SrPtGa (space group P6_3/mmc, #194), Hg_Ga center, 1/8 substitution
functional: r2SCAN+SOC
density of states within about 0.4 eV of the Fermi energy: 0.525 states/eV per atom

Mn5Si (space group P-62m), neutral Mn vacancy (next to 10 Mn and 2 Si), 36-atom cell, Mn-rich
functional: PBEsol
formation energy E_f: 2.35 eV